Simulation summary

Formula & Space group & Theory & Result \\
\hline
NiVO3 & P-1 & r²SCAN+U & density 5.32 g/cm³ \\
BaSm3Fe4O11 & Pm & DFT-HSE06 & density 6.95 g/cm³; energy above competing phases 85 meV/atom \\
rhombohedral barium nickel fluoride BaNiF6 & R-3, no. 148 & r²SCAN+rVV10 & density 5.01 g/cm³; energy above competing phases -146 meV/atom; cohesive energy 4.38 eV/atom \\
rhombohedral Pb2SeS & R-3m, no. 166 & r²SCAN+rVV10 & density 7.91 g/cm³; energy above competing phases 5 meV/atom; cohesive energy 3.66 eV/atom \\